| Compound | Symmetry | System | Method | Remark | Result |
|---|---|---|---|---|---|
| Cr adatom on Al(100) | - | - | transition-state theory on PBEsol with r2SCAN+rVV10's prefactor | the same calculation in r2SCAN+rVV10 missed its lab check on barriers | rate per path of hopping in the easiest direction (25 °C) 0.49 s⁻¹; rate per path of hopping in the easiest direction (100 °C) 200 s⁻¹; rate per path of hopping in the easiest direction (250 °C) 180000 s⁻¹; rate per path of hopping in the easiest direction (400 °C) 8.1e+06 s⁻¹ |
| aqueous conversion of [Cu(C2H2N3)(C2H3N3)(H2O)3]⁺ (square pyramidal, doublet, ligand bound by 2 ring N, protonated at ring N) to [Cu(C2H3N3)2(OH)(H2O)]⁺ (square planar, doublet, ligand bound by 2 ring N, protonated at ring N ×2) | - | balanced by liquid water; ligand, in any protonation state: 1,2,4-triazole | LC-ωPBE-D3(BJ)/SMD//B3LYP-D4 with no outer waters | not checked against measurements | standard Gibbs energy change at 25 °C 15.6 kJ/mol |
| amorphous Ga-Zn oxide (Ga:Zn = 1:5) | - | Zn atom (bonded to 5 O; to 4 O without the defect; 3.71 Å from the defect) at interstitial H (charge -1; as a hydroxyl; nearest metals Zn at 2.5 Å, Zn at 2.5 Å, Zn at 2.8 Å, Zn at 2.9 Å and Ga at 3.0 Å) | LAK on r2SCAN geometries | such values missed their lab check; a learned potential made the glass; metals trap two of the electrons, and in HSE06 such forms are almost never as stable as charge +1; includes a lasting rearrangement of the glass | quadrupole coupling C_Q of ⁶⁷Zn 20.4 MHz |
| β-Si$_{3}$N$_{4}$(0001) surface with 6.0 Cl atoms and 6.0 NH groups per nm² | - | etch step (*N)SiCl3 + Cl2(g) → *NCl + SiCl4(g) (Cl2 breaking the last Si-N back bond; once the site has reacted with 2 HCl), simulation cell of 1.50 nm² | transition-state theory on HSE06-D3(BJ)//r2SCAN+rVV10 with a ωB97M-V cluster correction | r2SCAN+rVV10 missed its lab check on barriers; a lower path may exist; includes the strain of a crowded layer | log10 of the rate of crossing the barrier in s⁻¹ (from the gas at 1 Torr, per free site, 25 °C) -42.0; log10 of the rate of crossing the barrier in s⁻¹ (from the gas at 1 Torr, per free site, 250 °C) -23.0; log10 of the rate of crossing the barrier in s⁻¹ (from the gas at 1 Torr, per free site, 600 °C) -12.7; log10 of the rate constant of crossing the barrier in s⁻¹ (from the adsorbed state, 25 °C) -35.8; log10 of the rate constant of crossing the barrier in s⁻¹ (from the adsorbed state, 250 °C) -15.5 |
| Ca-substituted polar orthorhombic ZrO$_{2}$ with Ca on 6.25% of cation sites and 3.12% of the O sites vacant to compensate it | - | lattice-matched to the polar phase's (001) plane under -2% biaxial strain, own minimum-energy orientation, cation disorder from a single Zr$_{30}$Ca$_{2}$O$_{62}$ SQS | GGA-PBEsol | not checked against measurements; the monoclinic phase is strongly distorted | energy relative to the monoclinic film -5.8 meV per formula unit |
| gaseous SiCl3(dmae) | - | name: trichloro(2-dimethylaminoethoxy)silane | G0W0@ωB97X-D3(BJ)//ωB97X-D3(BJ) | - | binding energy of occupied level 19 (counted from the highest, with levels of like energy grouped) 17.1 eV; binding energy of occupied level 20 (counted from the highest, with levels of like energy grouped) 18.1 eV; binding energy of occupied level 21 (counted from the highest, with levels of like energy grouped) 19.8 eV |
| amorphous oxide with a metal composition of In:Ga:Zn = 2:1:3 | - | O atom (bonded to 2 In and 2 Zn; 3.53 Å from the defect) at an O vacancy holding two H (charge +2; as one H on metal and a hydroxyl; the missing O was bonded to 3 In and 1 Zn; nearest metals In at 2.1 Å, In at 2.1 Å, Zn at 2.5 Å, In at 2.6 Å and Zn at 3.2 Å) | r²SCAN | not checked against measurements; a learned potential made the glass; without the cell's charged background, about 0.2 eV higher per unit of positive charge; with the core hole its sign may differ | initial-state O 1s binding-energy shift (relative to its element's mean in the defect-free film) -0.23 eV; initial-state O 1s binding-energy shift (relative to the same atom without the defect) 0.05 eV |
| rutile titanium(IV) oxide | P4$_{2}$/mnm | Pd atom occupying a Ti lattice site, charge -1, spin 1/2, about D2h symmetry, nucleus: Ti with 6 O at 1.87 to 2.00 Å, 3.58 Å from the atom with the most spin, mean of 4 alike | r2SCAN on HSE06 geometries | hardly checked against measurements for such a metal; in a test radical the isotropic part was over 25% off the all-electron value | isotropic ⁴⁷Ti hyperfine coupling a 1.07 MHz; axial ⁴⁷Ti hyperfine coupling b (A∥ = a + 2b) 0.77 MHz |
| AlCl3 adsorbed on Al-terminated θ-CuAl2(001) precovered with 3.8 (Cp) per nm² | - | in-plane cell area 1.83 nm² | rev-vdW-DF2 | this method missed its lab check on clean surfaces; the surface itself rearranges; the search may have missed a lower arrangement of the layer; the clean surface's cell may differ in width; it binds differently on the clean surface | change in adsorption energy from the clean surface (positive if weaker) 0.56 eV |
| reconstructed OH-terminated amorphous SiO$_{2}$ surface with 4.1 HCl/nm² added | - | recoil ejection of SiCl2 from the surface, single trajectory, 24.4 eV kick to the whole SiCl$_{2}$ group along the outward normal (2 Si-O surface bonds, Si 2.29 Å below the topmost atom), 1.45 nm² cell at 0 K, fragment taken as the kicked atoms with the ligands they carried, less any lost on the way | r2SCAN molecular dynamics | a learned potential made the glass | kinetic energy of the departing fragment along the normal (at 7.84 fs) 21.83 eV; kinetic energy of the departing fragment along the normal (at 15.82 fs) 17.70 eV; kinetic energy of the departing fragment along the normal (at 25.54 fs) 13.09 eV; kinetic energy of the departing fragment along the normal (at 35.95 fs) 9.79 eV; kinetic energy of the departing fragment along the normal (at 47.95 fs) 8.33 eV; kinetic energy of the departing fragment along the normal (at 61.45 fs) 5.85 eV |
| first transition state in the aqueous cleavage of the Si-H bond of Si(SiH3)3-H (a cluster model of silicon) by water | - | 4 further explicit waters, in pure water, associative path; at this point: Si-O forms and 2 H transfers | ωB97M-V/SMD//B3LYP-D4 | - | Si-H Wiberg bond order (bond to the leaving group) 0.89; intrinsic atomic orbital charge on the central Si 0.34 e; intrinsic atomic orbital charge on the leaving H -0.15 e; Si-O Wiberg bond order (forming bond) 0.34 |
| amorphous GaZnO_x (Ga/Zn = 5/1) | - | O atom (of a hydroxyl; neighbours Ga at 1.89 Å (which has 4 O), Zn at 2.02 Å (4 O), Zn at 2.20 Å (5 O); H at 1.007 Å; 1.01 Å from the defect) at interstitial H (charge +1; as a hydroxyl; nearest metals Ga at 2.4 Å, Zn at 2.5 Å, Zn at 2.5 Å, Ga at 2.6 Å and Ga at 2.8 Å) | r²SCAN | such values missed their lab check; a learned potential made the glass | quadrupole coupling C_Q of ¹⁷O -3.52 MHz; field-gradient asymmetry η 0.62 |